First-principles data

Q: What does HSE give for FrGaP [Immm]?
A: The calculated minimum vertical gap between the valence and conduction bands is 1.17 eV, the calculated band gap with SOC is 0.25 eV and the calculated E<sub>g</sub>^dir (with SOC) is 1.17 eV.

Q: What does r²SCAN give for Ta2RhPt [P4/mmm]?
A: The bulk modulus B is 263 GPa.

Task: estimate the r²SCAN+rVV10 result for AsLa<sub>6</sub>Sb<sub>2</sub>Se<sub>3</sub> [C2/m].
Answer: DOS at E<sub>F</sub> with SOC 0.40 per eV per atom

Q: What does r²SCAN+rVV10 give for Br<sub>6</sub>NpPb [R-3]?
A: The m<sub>e</sub>* is 4.20 mₑ.

Task: estimate the r²SCAN result for MnRu<sub>4</sub>V<sub>5</sub> [P4/mmm].
Answer: stiffness matrix element C<sub>11</sub> 333 GPa, stiffness matrix element C<sub>12</sub> 125 GPa, stiffness matrix element C<sub>13</sub> 126 GPa, stiffness matrix element C<sub>33</sub> 336 GPa, stiffness matrix element C<sub>44</sub> 99.1 GPa and stiffness matrix element C<sub>66</sub> 103 GPa

Q: What does r²SCAN give for CoGa<sub>2</sub>MnPt<sub>2</sub>Ti<sub>2</sub> [P-4m2]?
A: The shortest Ti–Co bond length is 2.63 angstrom, the shortest Ti–Pt bond length is 2.63 angstrom, the shortest Co–Ga bond length is 2.64 angstrom, the shortest Pt–Ga bond length is 2.64 angstrom and the shortest Mn–Ga bond length is 2.66 angstrom.

Task: estimate the r²SCAN result for RbNa2PbF8 [P2/m].
Answer: volume per atom 16.8 Å³/atom

Q: What does r²SCAN give for Nb<sub>2</sub>O<sub>12</sub>Sm<sub>5</sub> [C2/m]?
A: The volume per atom is 14.3 Å³/atom.